- Se2S (space group P21), electrons as charge carriers: r2SCAN + SOC Seebeck coefficient at 600 K (doping 1e+18 per cm³) -708 μV/K, Seebeck coefficient at 600 K (doping 1e+19 per cm³) -510 μV/K, Seebeck coefficient at 600 K (doping 1e+20 per cm³) -316 μV/K, Seebeck coefficient at 600 K (doping 1e+21 per cm³) -143 μV/K
- BiTe2 (space group C2/m), positive charge carriers (holes): HSE06 + SOC Seebeck coefficient at 600 K (doping 1e+18 per cm³) 23 μV/K, Seebeck coefficient at 600 K (doping 1e+19 per cm³) 230 μV/K, Seebeck coefficient at 600 K (doping 1e+20 per cm³) 167 μV/K, Seebeck coefficient at 600 K (doping 1e+21 per cm³) 70 μV/K
- CaGa2P2 (space group P63/mmc), electrons: HSE06 + SOC Seebeck coefficient at 600 K (doping 1e+18 per cm³) -635 μV/K, Seebeck coefficient at 600 K (doping 1e+19 per cm³) -439 μV/K, Seebeck coefficient at 600 K (doping 1e+20 per cm³) -245 μV/K, Seebeck coefficient at 600 K (doping 1e+21 per cm³) -84 μV/K
- Na2UTe2O10 (space group C2/m), positive charge carriers (holes): HSE06 + SOC (remark: The holes are so heavy that they may hop rather than move in bands, which the calculation assumes) Seebeck coefficient at 600 K (doping 1e+18 per cm³) 853 μV/K, Seebeck coefficient at 600 K (doping 1e+19 per cm³) 654 μV/K, Seebeck coefficient at 600 K (doping 1e+20 per cm³) 456 μV/K, Seebeck coefficient at 600 K (doping 1e+21 per cm³) 257 μV/K
- P (space group P-3m1), positive charge carriers (holes): r2SCAN + SOC (remark: The undoped crystal's own electrons and holes change the coefficient by 10 μV/K or more up to 10¹⁹ per cm³ at 600 K and up to 10²⁰ at 900 K, and the second set's often at heavier doping and lower temperature too. Those values, of which some even have their sign reversed, hang on the gap, and on giving electrons and holes the same relaxation time. r2SCAN usually makes a gap too narrow. HSE06 gives these bands a gap of 0.81 eV) Seebeck coefficient at 600 K (doping 1e+18 per cm³) -109 μV/K, Seebeck coefficient at 600 K (doping 1e+19 per cm³) 211 μV/K, Seebeck coefficient at 600 K (doping 1e+20 per cm³) 226 μV/K, Seebeck coefficient at 600 K (doping 1e+21 per cm³) 60 μV/K
- tetragonal PtS, electrons as charge carriers: HSE06 + SOC Seebeck coefficient at 600 K (doping 1e+18 per cm³) -590 μV/K, Seebeck coefficient at 600 K (doping 1e+19 per cm³) -393 μV/K, Seebeck coefficient at 600 K (doping 1e+20 per cm³) -208 μV/K, Seebeck coefficient at 600 K (doping 1e+21 per cm³) -83 μV/K
- In6WO12 (space group R-3), electrons as charge carriers: r2SCAN + SOC Seebeck coefficient at 600 K (doping 1e+18 per cm³) -418 μV/K, Seebeck coefficient at 600 K (doping 1e+19 per cm³) -226 μV/K, Seebeck coefficient at 600 K (doping 1e+20 per cm³) -74 μV/K
- Li2PdF6 (space group P42/mnm), electrons: HSE06 + SOC Seebeck coefficient at 600 K (doping 1e+18 per cm³) -832 μV/K, Seebeck coefficient at 600 K (doping 1e+19 per cm³) -633 μV/K, Seebeck coefficient at 600 K (doping 1e+20 per cm³) -435 μV/K, Seebeck coefficient at 600 K (doping 1e+21 per cm³) -233 μV/K
- half-Heusler NbIrGe, electrons as charge carriers: HSE06 + SOC Seebeck coefficient at 600 K (doping 1e+18 per cm³) -522 μV/K, Seebeck coefficient at 600 K (doping 1e+19 per cm³) -326 μV/K, Seebeck coefficient at 600 K (doping 1e+20 per cm³) -148 μV/K, Seebeck coefficient at 600 K (doping 1e+21 per cm³) -59 μV/K
- elpasolite Cs2KYF6, electrons as charge carriers: HSE06 + SOC Seebeck coefficient at 600 K (doping 1e+18 per cm³) -488 μV/K, Seebeck coefficient at 600 K (doping 1e+19 per cm³) -293 μV/K, Seebeck coefficient at 600 K (doping 1e+20 per cm³) -120 μV/K
- Pt3Bi2S2 (space group I213), holes: r2SCAN + SOC (remark: The undoped crystal's own electrons and holes change the coefficient by 10 μV/K or more up to 10²¹ per cm³ at 300 K, up to 10²¹ at 600 K and up to 10²¹ at 900 K, and the second set's often at heavier doping and lower temperature too. Those values, of which some even have their sign reversed, hang on the overlap, and on giving electrons and holes the same relaxation time. r2SCAN can close a real gap) Seebeck coefficient at 600 K (doping 1e+18 per cm³) -14 μV/K, Seebeck coefficient at 600 K (doping 1e+19 per cm³) -14 μV/K, Seebeck coefficient at 600 K (doping 1e+20 per cm³) -14 μV/K, Seebeck coefficient at 600 K (doping 1e+21 per cm³) -8 μV/K
- SiNF (space group Pmn21), positive charge carriers (holes): r2SCAN + SOC Seebeck coefficient at 600 K (doping 1e+18 per cm³) 701 μV/K, Seebeck coefficient at 600 K (doping 1e+19 per cm³) 503 μV/K, Seebeck coefficient at 600 K (doping 1e+20 per cm³) 308 μV/K, Seebeck coefficient at 600 K (doping 1e+21 per cm³) 136 μV/K